1. CoCuO4 (space group I41md): DFT (PBEsol) density ρ 5.747 g/cm^3, average nearest-neighbor distance ⟨dNN⟩ 1.837 Å, cell length a 6.076 Å, c 5.837 Å, mean distance d_avg of the 6 nearest atoms from the Co site 1.839 Å
2. orthorhombic PbRuO3 (space group Pnma, #62), at 4 GPa: DFT (PBEsol) density ρ 10.00 g/cm^3, average nearest-neighbor distance ⟨dNN⟩ 2.074 Å, ΔV/V0 -2.057 %
3. Mg2SnSe4 (space group Fd-3m): r2SCAN meta-GGA density ρ 4.636 g/cm^3, average nearest-neighbor distance ⟨dNN⟩ 2.606 Å, cell length a 11.15 Å, mean distance d_avg of the 4 nearest atoms from the Se site 2.667 Å
4. Li2TlGaSe4 (space group Aem2): DFT (PBEsol) density ρ 5.015 g/cm^3, average nearest-neighbor distance ⟨dNN⟩ 2.443 Å, cell length a 8.367 Å, unit-cell parameter b 8.467 Å, c 11.29 Å